Compound; Symmetry; System; experiment; Functional; Remark; Theoretical minimum vertical band gap [eV]
AgZnAsO4; I-4; -; -; DFT-HSE06; -; 3.408
rhombohedral double perovskite Ba2BiO6Sb; -; -2% biaxial strain in the (0001) plane; -; optB88-vdW; -; 2.896
Bi4GeTe7; P-3m1; +4.5% shear strain between [1-100] and [0001]; unstrained Bi4GeTe7 (P-3m1): band gap = 0.22 eV (0 K); r2SCAN+rVV10; -; 0.742
BiBr3Cl3Li2Rb; P1; +1% biaxial strain in the (100) plane, other dimensions held; -; evGW0@r2SCAN; -; 6.069
Ge2InS4ScSe; Cm; -; -; optB86b-vdW; -; 1.035
BiGaO2S; P4mm; -; -; DD-PBE0; -; 3.272
AcCsSe2; P63/mmc; -0.8% biaxial strain in the (11-20) plane; -; PBE0; -; 4.158
wurtzite SiGe; P63mc; +2.4% biaxial strain in the (0001) plane; -; M08-HX; doubtful; 2.971
La2MgO6Ti; R-3; -; -; PBE0; -; 5.844
Cl3H4NSn; R3; -; -; rVV10; -; 2.847
ordered Ba0.75Sr0.25O; Cmmm; -; -; DFT-PBEsol; -; 1.906
AsCdGaS; R3m; -; -; SCAN; -; 0.858